First-principles data

Task: estimate the HSE06 result for Hg7Se5Te2 [R3m] (+1.5% biaxial strain in (0001), no Poisson relaxation).
Answer: calculated electronic band gap 0.00 eV